Computed values

[GGA-PBE] GaAlTeO6 in #113: direction-averaged hole mass mh (harmonic mean) = 1.435 m₀, modulus of rigidity (Hill average) = 110.7 GPa, E_Hill = 277.6 GPa, C11 = 255.2 GPa, C12 = 140.6 GPa
[GGA-PBE] MgCdZn2O4 in P3m1: direction-averaged hole mass mh (harmonic mean) = 0.666 m₀, modulus of rigidity (Hill average) = 32.27 GPa, E_Hill = 88.54 GPa, C11 = 159.0 GPa, C12 = 90.20 GPa